Task: estimate the r2SCAN result for K$_{4}$FeTe$_{3}$ [No. 12].
Answer: V/N 39.5 Å^3/atom